Computed values

* WCs₂O₄ in #164: r²SCAN (remark: without LO-TO splitting) highest optical phonon frequency at Γ 946 cm-1
* matlockite-type BaIF in P4/nmm: r²SCAN (remark: without LO-TO splitting) highest optical phonon frequency at Γ 248 cm-1
* Bi2SiO5 in Cmc21: r²SCAN (remark: without LO-TO splitting) highest optical phonon frequency at Γ 1031 cm-1
* Hg2Nb2O7 in P41212: r²SCAN (remark: without LO-TO splitting) highest optical phonon frequency at Γ 879 cm-1
* NaSbS₂ in #166: r²SCAN (remark: without LO-TO splitting) highest optical phonon frequency at Γ 258 cm-1
* InNaCs₂F₆ in #225: HSE06 (remark: without LO-TO splitting) highest optical phonon frequency at Γ 477 cm-1
* AlLiO₂ in #42: r²SCAN (remark: without LO-TO splitting) highest optical phonon frequency at Γ 918 cm-1
* NaCu2SbS4 in I-42m: r²SCAN (remark: without LO-TO splitting) highest optical phonon frequency at Γ 345 cm-1